DFT results

| compound | space group | functional | result |
|---|---|---|---|
| Ca4Ag4BiSb3 | Pm, no. 6 | r²SCAN | theoretical density 6.362 g/cc; mean distance to the closest neighbouring atom 2.982 Å; a-axis length 7.746 Å; unit-cell edge length b 4.607 Å; unit cell dimension c 8.528 Å; β (conventional cell) 90.19 deg |
| TaWNb2Co6Al6 | I4mm, no. 107 | GGA-PBEsol | theoretical density 8.188 g/cc; mean distance to the closest neighbouring atom 2.533 Å; a-axis length 5.313 Å; unit cell dimension c 15.32 Å; mean interatomic distance between tantalum and its 4 nearest neighbouring atoms 2.434 Å; mean interatomic distance between tungsten and its 4 nearest neighbouring atoms 2.413 Å |
| RhCuAg7 | Imm2, no. 44 | r²SCAN | theoretical density 10.48 g/cc; mean distance to the closest neighbouring atom 2.761 Å; a-axis length 4.073 Å; unit-cell edge length b 8.483 Å; unit cell dimension c 8.453 Å; mean interatomic distance between copper and its 12 nearest neighbouring atoms 2.820 Å |
| Sc3MnS4 | Pm-3m, no. 221 | r²SCAN | theoretical density 3.742 g/cc; mean distance to the closest neighbouring atom 2.603 Å; a-axis length 5.206 Å; mean interatomic distance between scandium and its 6 nearest neighbouring atoms 2.603 Å; mean interatomic distance between manganese and its 6 nearest neighbouring atoms 2.603 Å |
| Ag12Sn3Sb | Fmm2, no. 42 | r²SCAN | theoretical density 9.685 g/cc; mean distance to the closest neighbouring atom 2.947 Å; mean interatomic distance between tin and its 12 nearest neighbouring atoms 2.996 Å; mean interatomic distance between antimony and its 12 nearest neighbouring atoms 3.018 Å |
| HfVZrCrN4 | Pmm2, no. 25 | r²SCAN | theoretical density 8.408 g/cc; mean distance to the closest neighbouring atom 2.151 Å; a-axis length 3.125 Å; unit-cell edge length b 4.431 Å; unit cell dimension c 6.114 Å; mean interatomic distance between hafnium and its 6 nearest neighbouring atoms 2.205 Å |
| Fe6Mn2Co | R-3 | GGA-PBEsol | theoretical density 8.610 g/cc; mean distance to the closest neighbouring atom 2.397 Å; a-axis length 6.828 Å; unit cell dimension c 7.221 Å; mean interatomic distance between cobalt and its 8 nearest neighbouring atoms 2.423 Å; mean interatomic distance between manganese and its 8 nearest neighbouring atoms 2.406 Å |
| Sr2MgV2O8 | R-3m, no. 166 | HSE | theoretical density 4.078 g/cc; mean distance to the closest neighbouring atom 1.828 Å; a-axis length 5.639 Å; unit cell dimension c 19.05 Å; mean interatomic distance between strontium and its 6 nearest neighbouring atoms 2.631 Å; mean interatomic distance between magnesium and its 6 nearest neighbouring atoms 2.361 Å |
| W4Co8Ni3Pt | I4/mmm, no. 139 | r²SCAN | theoretical density 13.95 g/cc; mean distance to the closest neighbouring atom 2.489 Å; a-axis length 7.325 Å; unit cell dimension c 7.003 Å; mean interatomic distance between platinum and its 12 nearest neighbouring atoms 2.601 Å; mean interatomic distance between nickel and its 12 nearest neighbouring atoms 2.536 Å |
| Ag3PdAu2Sn8 | Pm, no. 6 | r²SCAN | theoretical density 8.946 g/cc; mean distance to the closest neighbouring atom 2.793 Å; a-axis length 7.765 Å; unit-cell edge length b 4.449 Å; unit cell dimension c 9.864 Å; β (conventional cell) 105.0 deg |
| PtSeS | P2/m, no. 10 | HSE06+D3 | theoretical density 8.251 g/cc; mean distance to the closest neighbouring atom 2.408 Å; a-axis length 6.240 Å; unit-cell edge length b 3.602 Å; unit cell dimension c 11.14 Å; β (conventional cell) 100.3 deg |
| Co2CuAg4Al | P4mm, no. 99 | r²SCAN | theoretical density 9.090 g/cc; mean distance to the closest neighbouring atom 2.635 Å; a-axis length 2.830 Å; unit cell dimension c 14.59 Å; mean interatomic distance between copper and its 12 nearest neighbouring atoms 2.741 Å; mean interatomic distance between silver and its 12 nearest neighbouring atoms 2.796 Å |
| Pd3AgCuAu3In4 | P3m1, no. 156 | r²SCAN | theoretical density 12.19 g/cc; mean distance to the closest neighbouring atom 2.756 Å; a-axis length 4.582 Å; unit cell dimension c 11.54 Å; mean interatomic distance between copper and its 14 nearest neighbouring atoms 3.021 Å; mean interatomic distance between gold and its 14 nearest neighbouring atoms 3.023 Å |
| In3GaB4As6Sb2 | P1, no. 1 | r²SCAN | theoretical density 5.718 g/cc; mean distance to the closest neighbouring atom 2.242 Å; a-axis length 6.698 Å; unit-cell edge length b 7.604 Å; unit cell dimension c 7.899 Å; mean interatomic distance between indium and its 4 nearest neighbouring atoms 2.628 Å |
| AlInGa6As2Sb6 | Cm, no. 8 | r²SCAN | theoretical density 5.304 g/cc; mean distance to the closest neighbouring atom 2.593 Å; a-axis length 29.29 Å; unit-cell edge length b 4.286 Å; unit cell dimension c 7.427 Å; β (conventional cell) 104.7 deg |
| Mg3Cd3SSe5 | Cm, no. 8 | r²SCAN | theoretical density 4.306 g/cc; mean distance to the closest neighbouring atom 2.543 Å; a-axis length 7.340 Å; unit-cell edge length b 12.74 Å; unit cell dimension c 6.904 Å; β (conventional cell) 90.08 deg |
| Pb3GeSi4C4Sn4 | C2, no. 5 | r²SCAN | theoretical density 6.814 g/cc; mean distance to the closest neighbouring atom 2.192 Å; a-axis length 7.765 Å; unit-cell edge length b 10.65 Å; unit cell dimension c 7.842 Å; β (conventional cell) 92.79 deg |
| Co2CrS4 | P-42m, no. 111 | rVV10 | theoretical density 3.724 g/cc; mean distance to the closest neighbouring atom 2.168 Å; a-axis length 5.192 Å; unit cell dimension c 4.932 Å; mean interatomic distance between cobalt and its 4 nearest neighbouring atoms 2.188 Å |
| Co3NiSe2S6 | C2/m, no. 12 | r2SCAN+rVV10 | theoretical density 5.128 g/cc; mean distance to the closest neighbouring atom 2.248 Å; a-axis length 9.731 Å; unit-cell edge length b 6.716 Å; unit cell dimension c 7.569 Å; β (conventional cell) 129.9 deg |
| SbSe2 | C2/m | r2SCAN+D3(BJ) | theoretical density 5.671 g/cc; mean distance to the closest neighbouring atom 2.523 Å; a-axis length 16.30 Å; unit-cell edge length b 4.057 Å; unit cell dimension c 12.17 Å; β (conventional cell) 125.5 deg |
| HfZr3Ta2W2Si4 | Pm, no. 6 | r²SCAN | theoretical density 10.38 g/cc; mean distance to the closest neighbouring atom 2.623 Å; a-axis length 6.969 Å; unit-cell edge length b 3.563 Å; unit cell dimension c 8.338 Å; β (conventional cell) 90.01 deg |
| Sn4Ge4SeSTe6 | Cm, no. 8 | r2SCAN+rVV10 | theoretical density 5.940 g/cc; mean distance to the closest neighbouring atom 2.689 Å; a-axis length 9.391 Å; unit-cell edge length b 8.337 Å; unit cell dimension c 12.54 Å; β (conventional cell) 110.8 deg |
| Sc8Sn3GeSe4 | R-3m, no. 166 | GGA-PBEsol | theoretical density 5.313 g/cc; mean distance to the closest neighbouring atom 2.753 Å; a-axis length 7.749 Å; unit cell dimension c 19.91 Å; mean interatomic distance between germanium and its 6 nearest neighbouring atoms 2.749 Å; mean interatomic distance between tin and its 6 nearest neighbouring atoms 2.847 Å |
| Li2ScSbS4 | P2/m | GGA-PBEsol | theoretical density 3.449 g/cc; mean distance to the closest neighbouring atom 2.616 Å; a-axis length 6.415 Å; unit-cell edge length b 3.744 Å; unit cell dimension c 6.582 Å; β (conventional cell) 109.9 deg |